* Mg2AsCl (R3m, rhombohedral): DFT-PBEsol lowest optical phonon frequency at Γ (imaginary shown as negative) 58.33 cm^-1
* LaRu2Ge2 (I4/mmm, tetragonal), -1% biaxial strain in the (110) plane: DFT-PBEsol lowest optical phonon frequency at Γ (imaginary shown as negative) 109.6 cm^-1